Task: estimate the PET-MAD-S 1.6 (machine-learned potential) result for In$_{8}$As$_{5}$Sb$_{3}$ (space group Pm, No. 6).
Answer: lowest optical phonon at the zone centre (negative if imaginary) 35.49 cm⁻¹

Task: estimate the GFN1-xTB (tight binding) result for AlIn$_{4}$N$_{5}$ (space group C2/m, No. 12) (+2% biaxial strain in the (001) plane, other dimensions held).
Answer: energy relative to the unstrained cell 9.498 meV/atom and mean in-plane stress, positive in tension 5.241 GPa